First-principles data

compound	symmetry	method	remark	total magnetic moment per atom [μ_B/atom]
Na₂PPd₃	P4₃32	r²SCAN	-	0.00
Ba4Ge2Te3	F-43m	r2SCAN+rVV10	-	0.00
N₇Sc₅Ti₄	C2/m	LDA	-	0.00
Ca₂Ni₃O₈	R3̄m	r2SCAN+U+rVV10	-	0.00
Ca₂O₁₆RbTh₂Ti₄V	P2₁/c	r²SCAN	-	0.00
Al₂LiMgNi₃	I4mm	r²SCAN	-	0.00
BaPtRa	R3m	r2SCAN+rVV10	-	0.00
RbLa4InTe4	P2/m	r2SCAN+rVV10	-	0.00
SeSi	C2/m	r2SCAN+rVV10	-	0.00
Cl₄Cs₂Mg	I4/mmm	r2SCAN+rVV10	-	0.00
(NH₄)₂C₂O₄·H₂O	Pba2	r2SCAN+rVV10	-	0.00
Al₇Cr₃Te₁₄	P3̄	r2SCAN+U+rVV10	the magnetic order is undecided	0.46
V3AuC2	R-3m	r²SCAN	-	0.00
AlAs₂InMgTe	P6₃mc	r2SCAN+rVV10	-	0.00
MgO₂Zn	Fd3̄m	HSE06	-	0.00
Al₂Cd₁₅Mg₂O₃₂Si₆	P1̄	r²SCAN	-	0.00
Al₂CGa₂	R3̄m	r²SCAN	-	0.00
ClCu₄STe₂	I4̄2m	r²SCAN	-	0.00
Cu₂LiNb	I4̄	r²SCAN	-	0.00
AgPb3F8	P4/mbm	HSE06+D3	-	0.00
AuBTi	P3̄m1	r²SCAN	-	0.00
Cs2Li2CoO4	P-1	r2SCAN+U	-	0.00
Br₅I₁₄Na₂O₁₄RhY₁₄	P1̄	r²SCAN	-	0.00
Ag₁₅Cd₈CuGe₈OSe₃₁	P1	HSEsol	-	0.00
C₆Ca₂Ta₅	R3̄m	r²SCAN	-	0.00
Co₅NiPt₂	P2/m	r²SCAN	the magnetic order is undecided	1.38
BeAl2SiN4	I-4	r²SCAN	-	0.00
NaLa2Sb2Se2I	P4/nmm	r2SCAN+rVV10	-	0.00
Ho₃InO₁₄Pb₄	R3̄m	r²SCAN	4f moments left out	0.00
F₃MgTl	Fd3̄m	r2SCAN+rVV10	-	0.00
B₃O₆RbSr	C222₁	r²SCAN	-	0.00
AgKLa₂Te₄	P2/m	r2SCAN+rVV10	-	0.00